First-principles data

Zr2PtH2 (I4/mmm) was studied in LDA (remark: doubtful: it includes the strain energy of another functional's geometry), where its formation energy per atom equals -0.82 eV/atom. Within optPBE-vdW, Ti3Te2 (I4/mmm) is found to have a formation energy per atom of -0.54 eV/atom. Within PBEsol, K2HgSnSe4 (I-42m) (under biaxial strain of +3% in the (001) plane) is found to have a theoretical VBM–CBM gap of 1.53 eV. In experiments on unstrained K2HgSnSe4 (tetragonal), the band gap is 2.01 eV. TaWCN (P-6m2) was studied in SevenNet-0 (machine-learned potential), where its formation energy per atom equals -0.34 eV/atom. Within PET-MAD-S 1.6 (machine-learned potential), LiCu2BiS4 (I-42m) (-1.5% biaxial strain in the (001) plane) is found to have a lowest optical phonon frequency at Γ (imaginary shown as negative) of 71.35 cm⁻¹. Within PBEsol, LiBeN (P6_3/mmc) is found to have a theoretical minimum vertical band gap of 3.919 eV. Within vdW-DF2, ordered Rb0.5Na0.5Mg0.75Zn0.25As (Fmm2) (remark: doubtful: the gap is so narrow that the bands may be inverted) is found to have an average electron effective mass of 0.07 m0. ordered In0.25Al0.75P0.75As0.25 (Pmm2) (at a pressure of 4.5 GPa) was studied in r²SCAN, where its lowest optical phonon frequency at Γ (imaginary shown as negative) equals 72.49 cm⁻¹, its average electronic part of the relative permittivity equals 7.926 and its static refractive index n(0) averaged over directions equals 2.815. Within M06-SX, CsY2TlSe4 (P-6m2) (+0.5% uniaxial strain along [0001]) is found to have a theoretical VBM–CBM gap of 2.51 eV. Within r²SCAN, Sr2Pb4Sb3As (Cm) is found to have a cell volume per atom of 34.3 Å3/atom. Mg2TeF2 (I4/mmm) was studied in PET-MAD-S 1.6 (machine-learned potential), where its bulk modulus K equals 67 GPa. Within vdW-DF-cx, ordered Hf0.5Zr0.5NbSi (I4mm) (remark: doubtful: it includes the strain energy of another functional's geometry) is found to have a formation energy per atom of -0.76 eV/atom. Hf2TaSe4Te2 (P3m1) (uniaxially strained by -0.5% along [1-100]) was studied in HSE06+D3(BJ), where its density of states N(E) averaged over approximately EF ± 0.2 eV equals 0.299 states/eV per atom, its total energy per atom referenced to zero strain equals 0.164 meV atom⁻¹ and its longitudinal stress in uniaxial tension (+) or compression (−) equals -0.482 GPa. Within PBEsol, Al3BN4 (P-43m) (at a pressure of 1.5 GPa) is found to have a lowest optical phonon frequency at Γ (imaginary shown as negative) of 331.6 cm⁻¹, an average electronic part of the relative permittivity of 4.882, a static refractive index n(0) averaged over directions of 2.209 and an extraordinary minus ordinary refractive index of 0.000. ZrSnSe3Te (P3m1) was studied in r2SCAN+rVV10 (remark: without LO-TO splitting), where its highest Γ-point phonon frequency equals 246 cm⁻¹. Within r²SCAN, K4Ca4Bi3As (I4mm) is found to have a highest zone-center phonon frequency of the computed cell of 230.8 cm⁻¹ and a KCaAs–KCaBi mixing energy (P4/nmm endmembers as reference) of 6.956 meV atom⁻¹.